Calculated properties

With r²SCAN, we obtain for rhombohedral VErC2 [R-3m, No. 166] a DOS(EF) of 0.227 states/eV per atom, an average Fermi velocity of 4.453 10⁵ m/s, a spin polarization near the Fermi level of -8.72 % and a maximum site-projected spin moment of 2.973 Bohr magnetons.
Calculations on TlNbC2 [P63mc] with WC yield a computed Eg (direct) of 0.396 eV.